compound, case, functional, length of the Hf–I bond that is cleaved in the reaction [angstrom], Mayer bond order of the reaction's scissile Hf–I bond, length of the In–C bond that is cleaved in the reaction [angstrom], Mayer bond order of the reaction's scissile In–C bond, Hf–C separation for the bond created by the reaction [angstrom], MBO(Hf–C) for the bond formed during the reaction
pre-reaction complex of the gas-phase ligand exchange HfI4 + In(CH3)3 → Hf(CH3)I3 + In(CH3)2I, S = 0, ωB97X-D3(BJ), 2.87, 0.70, 2.21, 0.74, 2.67, 0.37